Simulation summary

| Crystal | Symmetry | Case | Functional | Result |
|---|---|---|---|---|
| Ni3Co5Ru2 | P3m1, #156 | - | vdW-DF2 | density of states within about 0.4 eV of the Fermi energy 1.188 states/eV per atom; spin polarisation in the vicinity of the Fermi level -33.19 %; maximum local spin moment 1.679 μB |
| Mo3VS5Se3 | P3m1 | neutral Se vacancy (site 2 of 3), 36-atom cell | DFT (LDA) | density of states within about 0.4 eV of the Fermi energy 0.220 states/eV per atom; spin polarisation in the vicinity of the Fermi level -8.03 %; cell spin magnetic moment 1.958 μB; maximum local spin moment 0.745 μB |